compound & case & functional & remark & energy change on reactive adsorption of the gas-phase molecule (negative if exothermic) [eV] \\
\hline
WOCl₄ adsorbed on the Ir(111)(2×2)-O surface with O in fcc hollows at 1/4 ML & coverage 0.98 per nm², reacted: split into WOCl3 (on Ir and O) and Cl (on Ir), 1 W-Cl bond opened & r2SCAN+rVV10 & not checked against measurements; other products may be lower & -3.01 \\
α-cristobalite SiO₂(101) (4.9 single silanols per nm²) with adsorbed C₂H₂ & coverage 0.61 per nm², reacted: C2H3O (with OH from the surface, on Si) & rev-vdW-DF2//r2SCAN+rVV10 & the same calculation in r2SCAN+rVV10 missed its lab check; other products may be lower & -0.77 \\
AlMe3 adsorbed on hydroxylated rutile SnO2(110), with 4.7 terminal OH and 4.7 bridging OH per nm² & coverage 0.78 per nm², reacted: split into AlCH3 (on O) and C2H6 (unbound), 2 Al-C bonds opened and 1 C-C bond formed & r2SCAN+rVV10 & not checked against measurements; electrons probably enter the slab's conduction band, so it's sensitive to the cell and method; depends on the slab's thickness; counts from the monomer, though the vapour can be largely dimers; other products may be lower & -2.02 \\
ClF₃ adsorbate on hydroxylated hexagonal wurtzite ZnO(101̄0) with surface densities of 3.0 nm⁻² terminal OH, 3.0 nm⁻² bridging OH and 3.0 nm⁻² H₂O & coverage 0.75 per nm², reacted: split into OFCl (with O from the surface, unbound) and 2 × F (on Zn), 2 Cl-F bonds opened & RPBE-D3//r2SCAN+rVV10 & not checked against measurements; other products may be lower & -2.23 \\
I2 adsorbed on the clean Cu(111) surface & coverage 1.14 per nm², reacted: split into 2 × I (on Cu), 1 I-I bond opened & rev-vdW-DF2 & the same calculation in r2SCAN+rVV10 missed its lab check & -3.50 \\
SiMe2(NMe2)2 adsorbed on bare β-Ga2O3(010) & coverage 0.73 per nm², reacted: split into SiC4H12N (on Ga and O) and C2H6N (on Ga), 1 Si-N bond opened & HSE06-D3//r2SCAN+rVV10 & not checked against measurements; the surface is metastable, as it has a lower form; other products may be lower & -4.14 \\
SiMe3Cl adsorbed on hydroxylated monoclinic HfO2(-111), with 2.3 terminal OH and 2.3 bridging OH per nm² & coverage 0.76 per nm², reacted: split into SiC3H9 (on O) and Cl (on Hf), 1 Si-Cl bond opened & ωB97M-V//r2SCAN+rVV10 & not checked against measurements; other products may be lower & -1.98 \\
MeOH adsorbed on amorphous InGaZnO4 with 6.9 OH per nm² & coverage 0.86 per nm², reacted: split into CH3O (on Ga) and H (on O), 1 O-H bond opened & r2SCAN+rVV10 & not checked against measurements; one small patch, and a learned potential made the glass; the surface is metastable, as it has a lower form; other products may be lower & -1.23 \\
β-Si₃N₄(0001) surface bearing 6.0 NH₂ and 6.0 NH per nm², with adsorbed CF & coverage 0.67 per nm², reacted: CH2NF (with NH2 from the surface, on Si) & r2SCAN+rVV10 & not checked against measurements; other products may be lower & -2.57 \\
Cl2 adsorbed on Si(100)-(2×1), with one H on each dimer atom & coverage 0.85 per nm², reacted: split into 2 × Cl (on Si), 1 Cl-Cl bond opened & RPBE-D3//r2SCAN+rVV10 & not checked against measurements; other products may be lower & -3.39 \\
HCOOH on clean TiN(100) & coverage 0.86 per nm², reacted: split into CHO2 (on Ti) and H (on N), 1 O-H bond opened & vdW-DF2 & the same calculation in r2SCAN+rVV10 missed its lab check; other products may be lower & -1.71 \\
ClF₃ adsorbed on hydroxylated monoclinic ZrO₂(1̄11) with 4.5 × 10¹⁴ bridging OH per cm² & coverage 0.75 per nm², reacted: split into FCl (on O) and 2 × F (on Zr), 2 Cl-F bonds opened & ωB97M-V//r2SCAN+rVV10 & not checked against measurements; other products may be lower & -2.87 \\
In(CH3)3* on clean GaAs(110) & coverage 0.74 per nm², reacted: split into InC2H6 (on As) and CH3 (on Ga), 1 In-C bond opened & r2SCAN+rVV10 & this method missed its lab check; other products may be lower & -1.81 \\
HBr adsorbed on bare In0.5Ga0.5As(110) & coverage 0.69 per nm², reacted: split into Br (on In) and H (on As), 1 Br-H bond opened & ωB97M-V//r2SCAN+rVV10 & the same calculation in r2SCAN+rVV10 missed its lab check; the alloy is an ordered stand-in; other products may be lower & -1.39 \\
GeCl₄ on a clean germanium (100) surface, p(2×2) reconstruction with asymmetric (buckled) dimers & coverage 0.78 per nm², reacted: split into GeCl2 (on Ge) and 2 × Cl (on Ge), 2 Ge-Cl bonds opened & r2SCAN+rVV10 & this method missed its lab check; other products may be lower & -3.10 \\
CF₃COOH on clean CoSi₂(111) with a Si-Co-Si trilayer termination & coverage 0.91 per nm², reacted: split into OH (on Co and Si) and C2OF3 (on Co and Si), 1 C-O bond opened & r2SCAN+rVV10 & not checked against measurements; other products may be lower & -2.16 \\
TiCl₄ on Mo(110) bearing a (2×1) half layer of O at threefold sites & coverage 0.89 per nm², reacted: split into TiCl2 (on Mo and O) and 2 × Cl (on Mo), 2 Ti-Cl bonds opened & rev-vdW-DF2 & not checked against measurements; other products may be lower & -2.84 \\
InMe3 adsorbed on amorphous Al2O3 with 7.2 OH per nm² & coverage 0.90 per nm², reacted: split into InC2H6 (on O) and CH3 (on Al), 1 In-C bond opened & ωB97M-V//r2SCAN+rVV10 & not checked against measurements; one small patch, and a learned potential made the glass; the surface is metastable, as it has a lower form; other products may be lower & -1.39 \\
SiCl₄ adsorption on fluorinated bixbyite In₂O₃(111), F coverage 10.1 nm⁻² & coverage 0.56 per nm², reacted: split into SiFCl2 (with F from the surface, on In and O) and 2 × Cl (on In), 2 Si-Cl bonds opened & r2SCAN+rVV10 & not checked against measurements; one of several forms of this termination; other products may be lower & -2.25 \\
atomic N on NH₂/NH₃-covered GaN(0001) (NH₂ on 75% and NH₃ on 25% of top Ga atoms) & coverage 0.95 per nm², reacted: N2H2 (with NH2 from the surface, on Ga) & rev-vdW-DF2//r2SCAN+rVV10 & not checked against measurements; the slab has an unscreened polarization field; other products may be lower & -2.84 \\
dimethylaluminum chloride on clean RuO₂(110) & coverage 0.85 per nm², reacted: split into AlCH3Cl (on O and Ru) and CH3 (on O), 1 Al-C bond opened & rev-vdW-DF2 & the same calculation in r2SCAN+rVV10 missed its lab check; counts from the monomer, though the vapour can be largely dimers; other products may be lower & -3.95 \\
MoO2Cl2 adsorbed on fluorinated anatase TiO2(101), with 5.2 terminal F and 5.2 bridging F per nm² & coverage 0.86 per nm², reacted: MoO2FCl2 (with F from the surface, on F and Ti) & rev-vdW-DF2//r2SCAN+rVV10 & not checked against measurements; other products may be lower & -0.26 \\
MoO2Cl2 adsorbed on bare RuAl(110) & coverage 1.00 per nm², reacted: split into MoOCl2 (on Al and Ru) and O (on Al and Ru), 1 Mo-O bond opened & vdW-DF2 & the same calculation in r2SCAN+rVV10 missed its lab check; other products may be lower & -2.15 \\
GaCl₃ adsorbed on Ru(0001)-(2×2)-O with 0.25 ML O in hcp hollows & coverage 0.99 per nm², reacted: split into GaCl (on Ru) and 2 × Cl (on Ru), 2 Ga-Cl bonds opened & rev-vdW-DF2 & not checked against measurements; counts from the monomer, though the vapour can be largely dimers; other products may be lower & -2.56 \\
N2O adsorbed on bare InP(110) & coverage 0.68 per nm², reacted: split into N2 (unbound) and O (on P), 1 N-O bond opened & RPBE-D3//r2SCAN+rVV10 & the same calculation in r2SCAN+rVV10 missed its lab check; other products may be lower & -2.20 \\
HCl adsorbed on bare Pd(111) & coverage 0.95 per nm², reacted: split into Cl (on Pd) and H (on Pd), 1 Cl-H bond opened & vdW-DF2 & the same calculation in r2SCAN+rVV10 missed its lab check & -1.00 \\
HCl adsorbed on AlN(10-10), with one OH on each top Al and one H on each top N & coverage 1.08 per nm², reacted: split into Cl (unbound) and H (on O), 1 Cl-H bond opened & RPBE-D3//r2SCAN+rVV10 & not checked against measurements; the surface is metastable, as it has a lower form & -0.61 \\
SiF₄ on bare, buckled-dimer Si₀.₅Ge₀.₅(100) with p(2×2) periodicity & coverage 0.82 per nm², reacted: split into SiF3 (on Ge) and F (on Si), 1 Si-F bond opened & rev-vdW-DF2//r2SCAN+rVV10 & the same calculation in r2SCAN+rVV10 missed its lab check; one random arrangement of the alloy; other products may be lower & -1.24 \\